Q: What does transition-state theory on ωB97M-V//r²SCAN+rVV10 give for the reaction N-H* + SiCl4 → N-SiCl3* + HCl on amorphous Si3N4 with 4.3 NH2 and 4.3 NH per nm² (1.16 nm² cell, gas at 10 Pa) (remark: r2SCAN+rVV10 missed its lab check on sticking probabilities; includes a surface proton's move; its edge-sharing tetrahedra may be unusually reactive; one patch of a glass that a learned potential made; the adsorbed by-product has given its proton to another atom; the slab has a lower form)?
A: The log10 of the net rate per site in s⁻¹ at 150 °C, ignoring competing reactions is 3.3, the log10 of the net rate per site in s⁻¹ at 250 °C, ignoring competing reactions is 2.7, the log10 of the net rate per site in s⁻¹ at 350 °C, ignoring competing reactions is 2.3 and the log10 of the net rate per site in s⁻¹ at 450 °C, ignoring competing reactions is 2.1.

Task: estimate the GGA-PBEsol result for B-doped wurtzite GaN with B on 8.33% of cation sites ((0001) film, ε_xx = ε_yy = +1%, single SQS cell (Ga44B4N48), lowest unconstrained switching pathway found, 48 f.u. switched) (remark: not checked against measurements).
Answer: barrier height for polarization switching 108.2 meV per formula unit